Calculated properties

CsMgH$_{3}$ (R$\bar{3}$m), at 300 K by r²SCAN → frequency below which phonons contribute 50% of κ$_{L}$ in 100 nm grains 45 cm^-1, frequency below which phonons contribute 90% of κ$_{L}$ in 100 nm grains 161 cm^-1